DFT results

Cs2MgCdP2 (space group P-4m2), Sb substituting for Cd, 1 in 8 by DFT-LDA → calculated widest gap in the density of states around EF 0.660 eV, calculated highest occupied to lowest unoccupied eigenvalue gap 0.000 eV